crystal; case; functional; remark; base-10 logarithm of the unimolecular rate constant from the adsorbed state in s⁻¹ at 250 °C
hydroxylated monoclinic HfO2(-111) surface with 2.3 terminal and 2.3 bridging OH groups per nm²; "reaction BuSH → SBu* + H* (by S-H scission; BuSH = butanethiol), cell footprint 1.31 nm², gas pressure set to 10 Pa"; transition-state theory on optB88-vdW//r²SCAN+rVV10; "r2SCAN+rVV10 missed its lab check on sticking probabilities; with estimated vibrations"; 11.8
W (110), bare; "reaction HfCp(NMe2)3 → Hf(C5H5)(NMe2)2* + NMe2* (HfCp(NMe2)3 = (cyclopentadienyl)tris(dimethylamido)hafnium) at a full inhibitor layer of 1-octanethiol (bound by OctSH → C8H17S* + ½ H2; 6.1 per nm²), cell footprint 1.48 nm², gas pressure set to 10 Pa"; transition-state theory on optB88-vdW//r²SCAN+rVV10; "not checked against measurements; a structure isn't fully relaxed; a surface atom is drawn up, over an unknown barrier; from a constrained structure, not a true saddle; with estimated vibrations"; -97.4